1. gas-phase dissociation MgH(OiPr) → Mg(OiPr) + H: r2SCAN-D4//ωB97X-D3(BJ) (remark: not checked against measurements) bond strength (BDE, 0 K) 2.81 eV